[r2SCAN] VZrHfN₃ (P3m1) (remark: not the ground state; doubtful): formation energy from the elements = -1.62 eV atom⁻¹
[PBEsol] PdNiTi₄ (P4/mmm): volume per atom = 14.8 Å3/atom
[r2SCAN+D3(BJ)] bismuth selenide (C2/m): length of lattice vector a = 7.175 Å, length of lattice vector b = 4.142 Å, c = 10.06 Å, calculated density = 7.492 g cm⁻³, mean NN distance = 2.895 Å, avg. distance from Bi to its 6 NNs = 2.962 Å [experimental value: Bi2Se3 (paraguanajuatite, R-3m): density = 7.68 g/cm³ (single crystal)]
[PBEsol] AgBaI₂Br (C2): reciprocal of the direction-averaged inverse hole effective mass = 0.707 m₀, VRH shear modulus G = 7.18 GPa, E_VRH = 19.35 GPa, maximum zone-centre vibrational frequency of the computational cell = 146.6 cm^-1, ΔH_mix relative to BaAgI₃ (C2/m) and BaAgBr₃ (C2/m) = 11.77 meV per atom, polycrystalline Poisson's ratio ν (Hill average) = 0.348